DFT results

When SrLaNI₂ (No. 46) is calculated with r2SCAN+rVV10, the V/N is 32.1 Å3/atom. We ran r2SCAN+rVV10 on Cu2MgS2 (P-3m1) and found that its V/N is 15.3 Å3/atom. We ran r2SCAN+rVV10 on Si₂H₃O(OH)Cl₂ (No. 1) and found that its V/N is 15.2 Å3/atom. When LiLaZnAs₂ (No. 156) is calculated with r2SCAN+rVV10, the V/N is 21.9 Å3/atom. When SiS₂OF₆ (No. 1) is calculated with r2SCAN+D4, the V/N is 16.9 Å3/atom. We ran DFT (r2SCAN) on Mn5CuAu3 (Amm2) and found that its V/N is 15.3 Å3/atom. We ran DFT-PBE on Fe₂W₂O₉ (No. 87) and found that its V/N is 22.7 Å3/atom. When KMn₄O₈ (No. 12) is calculated with r2SCAN+U+rVV10, the V/N is 14.2 Å3/atom.